crystal  space group  theory  result
LiMoCl6  R-3  PBEsol  stiffness matrix element C13 10.61 GPa; stiffness matrix element C33 41.05 GPa; stiffness matrix element C44 12.06 GPa; maximum local spin moment 0.740 μ_B; Voigt-Reuss-Hill Poisson ratio ν_VRH 0.233; longitudinal sound velocity vl (polycrystalline) 3.323 km s⁻¹
Al4AsP3  #156  PBEsol  stiffness matrix element C13 43.26 GPa; stiffness matrix element C33 165.2 GPa; stiffness matrix element C44 34.40 GPa; Voigt-Reuss-Hill Poisson ratio ν_VRH 0.281; Vickers hardness HV from an empirical formula 6.407 GPa; longitudinal sound velocity vl (polycrystalline) 7.164 km s⁻¹